Simulation summary

Formula, System, Functional, Remark, Thermochemical threshold Eth(0 K) [eV]
gas-phase negative ion formation via e⁻ + AlClBr → AlBr + Cl⁻, -, PBE0-D3(BJ)//ωB97X-D3(BJ), not checked against measurements, -0.39
electron-impact cracking of BH3 gas to BH2⁺ + H + 2e⁻, -, PBE0-D3(BJ)//ωB97X-D3(BJ), not checked against measurements, 12.74
gas-phase dissociative electron attachment e⁻ + SnCl3(NEt2) → SnCl3 + NEt2⁻, -, r²SCAN-D4//ωB97X-D3(BJ), not checked against measurements, 1.61
the gas-phase dissociative ionization e⁻ + GaMe2(OPh) → GaMe2 + OPh⁺ + 2 e⁻, -, PBE0-D3(BJ)//ωB97X-D3(BJ), not checked against measurements, 12.04
the gas-phase dissociative electron attachment e⁻ + GeMe2Cl2 → GeMe2Cl⁻ + Cl, -, ωB97M-V//ωB97X-D3(BJ), not checked against measurements, 2.23
gas-phase dissociative ionization e⁻ + SnCl(OEt) → SnCl + OEt⁺ (rearranged) + 2 e⁻, -, ωB97M-V//ωB97X-D3(BJ), not checked against measurements, 9.66
electron-attachment-induced fragmentation of vapor-phase SiH2(OH)2 into SiH(OH)2⁻ and neutral H, -, B2GP-PLYP-D3(BJ)//ωB97X-D3(BJ), not checked against measurements, 2.93
the gas-phase dissociative ionization e⁻ + Ni(CO)2(NMe3) → Ni(CO)2 + NMe3⁺ + 2 e⁻, -, PBE0-D3(BJ)//ωB97X-D3(BJ), not checked against measurements, 8.57
gas-phase dissociative ionization e⁻ + BH2(OSiMe3) → BH(OSiMe3) + H⁺ + 2 e⁻, -, CCSD(T)//ωB97X-D3(BJ), not checked against measurements, 17.95
gas-phase dissociative ionization e⁻ + OsMe3 → OsMe2 + CH3⁺ + 2 e⁻, -, ωB97M-V//ωB97X-D3(BJ), not checked against measurements, 12.33
electron-impact cracking of PdOCl gas to PdCl⁺ + O + 2e⁻, -, B2GP-PLYP-D3(BJ)//ωB97X-D3(BJ), not checked against measurements, 12.21
gas-phase dissociative ionization e⁻ + Sn(NEtMe)4 → Sn(NEtMe)3 + NEtMe⁺ (rearranged) + 2 e⁻, -, ωB97M-V//ωB97X-D3(BJ), not checked against measurements, 7.68
electron-attachment-induced fragmentation of vapor-phase VF4 into VF3⁻ and neutral F, -, ωB97M-V//ωB97X-D3(BJ), not checked against measurements; a structure keeps a stray imaginary mode, 2.73
electron-impact cracking of NHF gas to NF⁺ + H + 2e⁻, -, PBE0-D3(BJ)//ωB97X-D3(BJ), not checked against measurements, 15.46
gas-phase dissociative ionization e⁻ + SiI(OMe)3 → SiI(OMe)2 + OCH3⁺ (rearranged) + 2 e⁻, -, B2GP-PLYP-D3(BJ)//ωB97X-D3(BJ), not checked against measurements, 12.26
ionizing electron–TaCl4(OH) collision producing TaCl4 + OH⁺ + 2e in the gas phase, -, PBE0-D3(BJ)//ωB97X-D3(BJ), not checked against measurements, 17.23
BH2⁻ formation from gaseous BH2(OH2) by electron-induced dipolar dissociation with loss of H2O⁺, -, B2GP-PLYP-D3(BJ)//ωB97X-D3(BJ), not checked against measurements; a ground state's spin is unsure; the neutral has a lower form, 12.83
gas-phase negative ion formation via e⁻ + AuCl(N2) → Au(N2) + Cl⁻, -, CCSD(T)//ωB97X-D3(BJ), "not checked against measurements; a ligand is only loosely held, with no true bond", 0.52
gas-phase dissociative electron attachment e⁻ + HfCp2(OH) → HfCp(OH) + Cp⁻, -, B2GP-PLYP-D3(BJ)//ωB97X-D3(BJ), not checked against measurements, 2.71
gas-phase EI fragmentation pathway TeOCl + e⁻ → TeCl + O⁺ + 2e⁻, -, CCSD(T)//ωB97X-D3(BJ), not checked against measurements, 17.13
gas-phase dissociative ionization e⁻ + MoCp2H → MoCpH⁺ + Cp + 2 e⁻, -, B2GP-PLYP-D3(BJ)//ωB97X-D3(BJ), not checked against measurements, 11.59
gas-phase dissociative electron attachment e⁻ + iPrOH → OiPr + H⁻, parent molecule: isopropanol, ωB97M-V//ωB97X-D3(BJ), not checked against measurements, 3.66
the gas-phase dissociative electron attachment e⁻ + CHFCl2 → CFCl2⁻ + H, -, r²SCAN-D4//ωB97X-D3(BJ), not checked against measurements, 1.94
gas-phase dissociative electron attachment e⁻ + MoCl3(NCMe)2 → MoCl3(NCMe)⁻ + MeCN, NCMe: acetonitrile, ωB97M-V//ωB97X-D3(BJ), not checked against measurements, -1.23